diplatinum silicide (I4/mmm, No. 139), +3.6% strain along the [100] axis, no transverse cell relaxation; DFT-PBEsol; lowest zone-center optical phonon frequency (negative if imaginary) 131.9 cm⁻¹
orthorhombic zinc tin nitride (Pna21, No. 33); rev-vdW-DF2; calculated band-gap energy 0.24 eV
InCrO3 (Pna21, No. 33), +2.4% equibiaxial strain in (100), other strain components zero; DFT-PBE; net magnetic moment μ 0.60 μ_B/atom
ordered CsPbCl1.5I1.5 (P-4m2, No. 115); DFT-PBEsol; E_f -1.47 eV/atom